Simulation summary

| Compound | System | Theory | Remark | ΔE_bulk of the parent phase relative to the m-phase (P21/c) [meV per cation] |
|---|---|---|---|---|
| unsupported 5-cation-layer (111) slab cleaved from ferroelectric o-HfO₂ (Pca21) | polar along c, each face carrying 3 NH₃ per 45 Å² surface cell | r2SCAN on r2SCAN+rVV10 geometries | not checked against measurements | 61.7 |